Crystal  Symmetry  Case  Theory  Remark  Volume [Å³/atom]
TaPd6Sb  P4/mmm  -  TM  -  16
CaSeO3  P21/c  -1.5% biaxial strain in the (010) plane  DFT (PBEsol)  -  14
SnMg7S6Se2  P3m1  -  PET-MAD-S 1.6 (machine-learned potential)  -  25
ordered MoS0.5Se1.5  Cm  external pressure of 1.5 GPa  vdW-DF2  -  22
Co2FePtNi4Pd4  P1  -  PET-OMat-S (machine-learned potential)  -  13
BaIrRhO6  P312  -  MACE-MPA-0 (machine-learned potential)  -  16
Mg2Y3Sn  P-3m1  biaxial ε∥ = -1.2%, (0001) plane  DFT (r2SCAN)  -  26
IrRuO3  Pm-3m  -  revTPSS  doubtful  11